DFT results

cesium scandium cadmium bromide CsScCdBr6 (P312, No. 149) by HSE06 hybrid DFT -> lowest q = 0 optical phonon frequency ν_opt (minus sign if imaginary) 32.77 cm-1
Be1 S2 Se1 Zn2 (P3m1, No. 156) by HSEsol -> calculated energy band gap 3.02 eV